crystal	space group	system	functional	remark	result
hexagonal SiC	P63mc, No. 186	B replacing Si at the C-core Frank partial of vacancy type, 4H polytype, b = 1/4[0001], line direction ⟨11-20⟩, fault plane (0001), lowest-energy core found, one defect every 12.3 Å along the line	dielectric-dependent r2SCAN hybrid on r2SCAN geometries	the same calculation in r2SCAN missed its lab check in Si	binding energy to the dislocation (positive if they attract, Fermi level at mid-gap, charge 0 at the core and -1 in the bulk) 1.67 eV
cubic Si	Fd-3m, No. 227	interstitial Ta at the Frank partial of vacancy type, Burgers vector 1/3⟨111⟩, line along ⟨110⟩, fault plane (111), core structure: 5/7 ring, with every atom fourfold, one defect per 15.4 Å of line	r2SCAN meta-GGA	this method missed its lab check	binding energy to the dislocation (positive if they attract, charge 0) 1.63 eV; binding energy to the dislocation (positive if they attract, charge +1) 1.62 eV; binding energy to the dislocation (positive if they attract, charge -1) 1.77 eV